Computed values

formula, space group, theory, result
Hf6Zn5Ga, "Immm, orthorhombic", r²SCAN, imaginary part of the interband dielectric function at 3 eV 16; imaginary part of the interband dielectric function at 5 eV 6.5
In2GaBi2, "Ibam, orthorhombic", r²SCAN+rVV10, imaginary part of the interband dielectric function at 3 eV 9.8; imaginary part of the interband dielectric function at 5 eV 2.3
SrMg2PtGa, I4mm, r²SCAN, imaginary part of the interband dielectric function at 0.5 eV 66; imaginary part of the interband dielectric function at 0.75 eV 33; imaginary part of the interband dielectric function at 1 eV 29; imaginary part of the interband dielectric function at 1.25 eV 20; imaginary part of the interband dielectric function at 1.5 eV 16; imaginary part of the interband dielectric function at 2 eV 9.2
ZrNi5, P6/mmm, r²SCAN, imaginary part of the interband dielectric function at 3 eV 15; imaginary part of the interband dielectric function at 5 eV 8.5
YNiAl5, "P4/mmm, tetragonal", r²SCAN, imaginary part of the interband dielectric function at 3 eV 20; imaginary part of the interband dielectric function at 5 eV 9.0
Ca3PtIn5, "P-62m, hexagonal", r²SCAN, imaginary part of the interband dielectric function at 0.5 eV 43; imaginary part of the interband dielectric function at 0.75 eV 27; imaginary part of the interband dielectric function at 1 eV 28; imaginary part of the interband dielectric function at 1.25 eV 36; imaginary part of the interband dielectric function at 1.5 eV 32; imaginary part of the interband dielectric function at 2 eV 29
MgTa2Co2, "P4/mbm, tetragonal", r²SCAN, imaginary part of the interband dielectric function at 3 eV 22; imaginary part of the interband dielectric function at 5 eV 11
Ca3Cu3Zn, "Cmcm, orthorhombic", r²SCAN, imaginary part of the interband dielectric function at 3 eV 4.2; imaginary part of the interband dielectric function at 5 eV 3.5